According to PET-OMAD-S (machine-learned potential), AuSbAs in P2_13, #198 (remark: without LO-TO splitting) has an ω_max(Γ) of 194 1/cm.

At the PET-OMat-S (machine-learned potential) level, Rh7Cd in Fm-3m, #225 shows a V/N of 14.7 Å3/atom.

At the PET-OMat-S (machine-learned potential) level, Hf3VMoC5 in Cm, #8 shows a bulk modulus K of 253 GPa.

At the PBEsol level, Sn3Si4C5 in P3m1, #156 shows an electronic DOS in a window of about ±0.4 eV centered on the Fermi energy of 0.244 states/eV per atom.

According to HSE06+D3(BJ), C34H20F4O2 in P-1, #2 (pressurized to 3 GPa) (remark: doubtful) has a CBM effective mass of 2.20 m_e.

According to LDA, ordered W0.6Mo0.4 in Fmmm, #69 (uniaxial strain ∥ [001]: +0.75%) (remark: doubtful) has an elastic strain energy of 1.062 meV/atom.

At the HSE06 level, InGa3Al4As8 in R3m, #160 shows a V/N of 23.5 Å3/atom.

At the MACE-MPA-0 (machine-learned potential) level, Ba5Bi2OTe in P4/mmm, #123 shows a bulk modulus K of 30 GPa.

At the HSE12s level, YMgAl4 in F-43m (on the lattice of CaMgAl4) shows an electronic DOS in a window of about ±0.2 eV centered on the Fermi energy of 0.510 states/eV per atom.

At the rVV10 level, AgC2N3 in Cmcm, #63 shows a calculated minimum direct band gap of 2.971 eV.

At the r²SCAN level, PdSn3 in Cmce, #64 (+3% biaxial strain parallel to (100), zero out-of-plane strain) (remark: doubtful) shows an elastic strain energy of 22.13 meV/atom.

According to PET-OMAD-S (machine-learned potential), AgIn5 in P4/mmm, #123 has a wavenumber of the lowest-lying optical phonon at the Brillouin zone centre (negative if imaginary) of 17.31 1/cm.

At the rMS-RPBEl level, Ni8N in Fm-3m (+1.5% uniaxial strain along [001], other dimensions held) shows a net spin moment of 0.36 μ_B/atom.

At the PBEsol level, Cs2PuCl6 in P-3m1, #164 shows a net spin moment of 0.44 μ_B/atom.

According to HSE06, Au2GaPb2 in Cmc21 has an electronic DOS in a window of about ±0.2 eV centered on the Fermi energy of 0.252 states/eV per atom.

According to PET-MAD-S 1.6 (machine-learned potential), C11b Cr2Al in I4/mmm has a V/N of 12.4 Å3/atom.